First-principles data

Formula, Space group, System, Theory, Result
ScSiTe3, P-31m, N on Te's site, HSE, transition level above valence band (0/-1) 0.05 eV; transition level below conduction band (0/-1) 1.19 eV
La₂TeS₂, "P-3m1, no. 164", "(10-10) surface, terminated by a half layer of Te, with LaS beneath", r2SCAN+rVV10, outer atoms move out from slab middle (Te) -0.12 Å